[r2SCAN] tetragonal RbLiZnO2 (space group I-4m2): computed band gap = 2.87 eV
[r²SCAN+rVV10] trigonal CsZr2P3 (space group P-3m1), (0001) face: work function = 1.43 eV